Formula	Space group	System	Theory	Remark	Result	observed
Na2TiMoO6	R3	-3% biaxial strain in the (0001) plane	rev-vdW-DF2	doubtful	hole conductivity effective mass (directional harmonic mean) 2.270 m_0	-
CdZn3O4	Pm	+3% biaxial strain in the (001) plane	PBE	doubtful: the gap is so narrow that the bands may be inverted	hole conductivity effective mass (directional harmonic mean) 0.173 m_0	-
BiPTa2O4S4	-	2D sheet	PBEsol	-	hole conductivity effective mass (directional harmonic mean) 2.591 m_0	-
SiGe	Imm2	+1% biaxial strain in the (010) plane	vdW-DF2	-	hole conductivity effective mass (directional harmonic mean) 0.139 m_0	-
Sc2AlGaN4	P-1	P-1 order with 80% unlike pairs	PBEsol	-	hole conductivity effective mass (directional harmonic mean) 0.398 m_0	-
Hf3SnO8	Cmmm	-	r2SCAN	doubtful	hole conductivity effective mass (directional harmonic mean) 0.892 m_0	-
AlB3P4	P-6m2	-	PBE+D3(BJ)	-	hole conductivity effective mass (directional harmonic mean) 0.576 m_0	-
Ca2TiSiO6	P4/mmm	+1% uniaxial strain along [110], other dimensions held	PBE	doubtful	hole conductivity effective mass (directional harmonic mean) 1.091 m_0	-
KBiHf2O6	Pmm2	-3% uniaxial strain along [010]	PBE	doubtful	hole conductivity effective mass (directional harmonic mean) 1.761 m_0	-
24R-SiC	-	+1% biaxial strain in the (0001) plane	PBEsol	-	hole conductivity effective mass (directional harmonic mean) 0.614 m_0; E_strain 3.711 meV per atom; average in-plane stress (tensile positive) 5.709 GPa	unstrained SiC (α, P63mc): hole mass 1 m_e (weighted average)
KScHf2O6	Amm2	at 15 GPa	PBE	-	hole conductivity effective mass (directional harmonic mean) 1.651 m_0	-
Sn3GeO4	C2/m	-	rev-vdW-DF2	-	hole conductivity effective mass (directional harmonic mean) 2.012 m_0	-